Compound  System  Method  Remark  Result
amorphous In-Ga mixed oxide with a molar In-to-Ga ratio of 1:5  Ga atom (bonded to 4 O; 3.41 Å from the defect) (the lower in coupling of 2 such) at an O vacancy with two H 4.0 and 5.8 Å away (charge +2; as one H on metal and a hydroxyl; the missing O was bonded to 3 Ga; the metals nearest to the vacant site are Ga at 2.1 Å, Ga at 2.2 Å, Ga at 2.6 Å, Ga at 2.8 Å and Ga at 3.0 Å)  LAK on r2SCAN geometries  such values missed their lab check; a learned potential made the glass; includes a lasting rearrangement of the glass  C_Q(⁷¹Ga) -23.4 MHz
amorphous indium gallium zinc oxide with an atomic ratio of In:Ga:Zn = 1:2:1  Ga atom (bonded to 4 O; 2.96 Å from the defect) at interstitial H (charge -1; as a hydroxyl; nearest metals Ga at 2.4 Å, Ga at 2.4 Å, In at 2.8 Å, Ga at 2.9 Å and Ga at 3.0 Å)  LAK on r2SCAN geometries  such values missed their lab check; a learned potential made the glass; it may ionize in a larger cell; metals trap two of the electrons, and in HSE06 such forms are almost never as stable as charge +1; includes a lasting rearrangement of the glass; the sign means little, as η is near 1  C_Q(⁷¹Ga) 13.9 MHz
amorphous Ga-Zn oxide (Ga:Zn = 5:1)  Ga atom (bonded to 4 O at 1.81 to 1.86 Å) (the 3rd highest in coupling of 3 such), defect-free, quenched sample 8  r2SCAN  such values missed their lab check; a learned potential made the glass  C_Q(⁷¹Ga) -9.6 MHz; electric field gradient asymmetry parameter 0.85
amorphous Ga-Zn mixed oxide with a molar Ga-to-Zn ratio of 1:1  Ga atom (bonded to 4 O; 3.07 Å from the defect) at interstitial H (charge -1; as H on metal; nearest metals Zn at 1.6 Å, Zn at 1.8 Å, Ga at 3.1 Å, Ga at 3.1 Å and Zn at 3.3 Å)  r2SCAN  such values missed their lab check; a learned potential made the glass; usually not the lowest form at this charge; the sign means little, as η is near 1  C_Q(⁷¹Ga) 15.7 MHz; electric field gradient asymmetry parameter 0.90